Computed values

Ag$_{3}$Al$_{3}$Cu in I4mm, lithium-on-silver substitution (next to 4 Ag, 5 Al and 4 Cu), 1/15 substitution; HSE06; density of states within about 0.4 eV of the Fermi level 0.227 states/eV per atom
ZrTi2N3 in P-3m1, neutral Ti vacancy (site 3 of 3), 48-atom cell; PBEsol; density of states within about 0.4 eV of the Fermi level 0.348 states/eV per atom
TaW4Si10 in I4/mmm, Ge substituting for Si (site 5 of 5), 5% Ge; PBEsol; density of states within about 0.4 eV of the Fermi level 0.185 states/eV per atom
AlGa$_{5}$Y in P4/mmm; MS-PBEl; density of states within about 0.4 eV of the Fermi level 0.375 states/eV per atom